Calculated properties

| compound | symmetry | case | functional | remark | work function [eV] | measured |
|---|---|---|---|---|---|---|
| TaCo4Ga3(100) | I4/mmm | 4.1-Å-thick slab | DFT-r2SCAN | - | 4.58 | - |
| HfNiGe(10-10) | P63mc | 3.5-Å-thick slab | DFT-PBEsol | - | 4.76 | - |
| LaPd2Sn2 | C2/m | (010) surface, 3.4 Å film | r2SCAN+SOC | - | 4.00 | - |
| RuRh2(001) | I4/mmm | 11.3-Å-thick slab | DFT (LDA) | - | 5.18 | - |
| MgScZr2(110) | Pmm2 | 5.1-Å-thick slab | DFT (LDA) | - | 3.90 | - |
| Mn2Ge(10-10) | P63/mmc | 7.1-Å-thick slab | HISS | doubtful | 3.80 | - |
| PtSi | I4/mcm | (101) surface, 8.0 Å film | DFT-PBEsol | - | 4.73 | PtSi (Pnma): work function = 5.4 eV (approximate mid-value of reported values) |
| Mg8Rh2Au(001) | C2/m | 6.2-Å-thick slab | BEEF-vdW | - | 3.53 | - |
| LaScPd2Ga2(10-10) | P-3m1 | 7.7-Å-thick slab | HSE03+SOC | - | 3.67 | - |
| Li2UN2(11-20) | P-3m1 | 5.2-Å-thick slab | PBEsol+SOC | doubtful | 3.02 | - |
| In3Sb2(10-10) | P-3m1 | 4.2-Å-thick slab | DFT-PBEsol | - | 4.24 | - |
| HfTi3P2 | I4mm | (100) surface, 3.6 Å film | DFT-r2SCAN | - | 3.62 | - |
| Y4CoAg(100) | C2/c | 8.1-Å-thick slab | HISS | doubtful: the cells may differ in a second way, such as a distortion that only some of them made, so their differences needn't come from the stated change | 3.19 | - |
| V4Fe5Al(110) | P4/mmm | 4.0-Å-thick slab | DFT-r2SCAN | doubtful | 4.39 | - |
| Sr4Mg5La(101) | P4/mmm | 12.0-Å-thick slab | r2SCAN+SOC | - | 2.90 | - |
| WRu2Si | - | thin film exposing the (110) face, ≈8-Å-thick layer with the outermost Ru substituted by Ni, indices in the ordered crystal's lattice basis | DFT (LDA) | - | 4.70 | - |